First-principles data

Calculations on a nearest-neighbor V_O–V_O pair in periclase (magnesia) (charge +1, spin 1/2, about D2h symmetry, nucleus: Mg with 5 O at 2.03 to 2.10 Å, with the most spin, mean of 4 alike) with DD-PBE0 on HSE06 geometries yield an e²qQ/h for ²⁵Mg of 4.80 MHz and a spin density integrated over the atom's Voronoi cell of 0.099 electrons.